crystal	symmetry	case	method	remark	result
CH₃CH₂CH₂CH₃* → CH₃CH₂CH₂CH₂* + H* on Co/Si-terminated CoSi₂(110)	-	-	harmonic transition-state theory on rev-vdW-DF2	this method missed its lab check on barriers	log10 of the forward rate constant in s⁻¹ (200 °C) 2.4; log10 of the forward rate constant in s⁻¹ (300 °C) 4.1; log10 of the forward rate constant in s⁻¹ (400 °C) 5.2; log10 of the backward rate constant in s⁻¹ (300 °C, per site at unit coverages) 5.0; log10 of the reaction probability per collision from the gas (300 °C) -7.9
monoclinic HfO₂	P2₁/c	Ba(Hf)–W(Hf) complex, charge -1, spin 1/2, about C1 symmetry, nucleus: W with 6 O at 1.76 to 2.11 Å, part of the defect and with the most spin	DD-PBE0 on HSE06 geometries	-	net spin on the atom (in its Voronoi cell) 0.760 electrons
HCOOH* dissociation to COOH* and H* on the Rh(111) surface at a Cp precoverage of 1.9 nm⁻²	-	simulation cell of 1.57 nm² in the surface plane	rev-vdW-DF2	this method missed its lab check on clean surfaces' barriers; any barrier to entering the layer is left out	energy of the transition state relative to the gas-phase reactant -0.25 eV
α-Al₂O₃(11̄02) following HBr adsorption on the bare surface to θ = 8.2 nm⁻²	-	lateral cell area of 1.22 nm²	HSE06//r2SCAN+rVV10	a rebuilt layer, which a real surface needn't reach	highest occupied level of the slab's upper half (relative to vacuum) -8.04 eV; lowest unoccupied level of the slab's upper half (relative to vacuum) -3.43 eV